First-principles data

GLLB-SC run on Ge2CO2, two-dimensional crystal, isotropic in-plane strain of -3% finished: calculated minimum direct band gap = 3.757 eV
rev-vdW-DF2 run on Ga4SeS3 (P-3m1), P-3m1 order with 17% unlike pairs finished: hole effective mass mh* harmonically averaged over directions = 0.317 m_e
AM05 run on ordered Si0.5Ge0.5 (P3m1) finished: average volume per atom = 21.5 A^3/atom
PBE run on BiAgO2 (R-3m), (0001) biaxial strain, ε = +0.5% (remark: doubtful) finished: hole effective mass mh* harmonically averaged over directions = 1.554 m_e